Ir3Si4 (Pnma): calculated and measured properties

### Density
| source | value | notes |
|---|---|---|
| DFT-r2SCAN | 11.27 g/cm³ | calculated |
| lab | 11.36 g/cm³ | Rh3Si4 type, powder, X-ray density |